Computed values

Formula & Symmetry & Case & Method & Remark & Electron-wind coefficient K = Z*$_{wind}$ ρ for current along the jump (negative for a push along the electron flow) [μΩ·cm] \\
\hline
Al$_2$Sc & Fd$\bar{3}$m, cubic & vacancy-mediated Sc self-diffusion jump, 3.27 Å jump with fractional vector 0.25, 0.25, 0.25 & PBEsol + a wind-force scattering model & the same calculation in r2SCAN missed its lab check; its sign is often wrong in transition metals & -316 \\
NbSi$_2$ (niobium disilicide) & P6$_2$22, hexagonal & vacancy-mediated Si self-diffusion jump, 2.56 Å jump with fractional vector 0.32, 0.16, 0.33 & LAK + a wind-force scattering model & the same calculation in r2SCAN missed its lab check; its sign is often wrong in transition metals & -89 \\
W (tungsten) & Im$\bar{3}$m, cubic & impurity-diffusion jump of one hafnium atom into a neighboring tungsten vacancy, 2.74 Å jump with fractional vector 0.5, 0.5, 0.5 & r²SCAN + a wind-force scattering model & this method missed its lab check; its sign is often wrong in transition metals & 46 \\
Cu (copper) & Fm$\bar{3}$m, cubic & impurity-diffusion jump of one silicon atom into a neighboring copper vacancy, 2.53 Å jump with fractional vector 0, 0.5, 0.5 & LAK + a wind-force scattering model & the same calculation in r2SCAN missed its lab check & -376 \\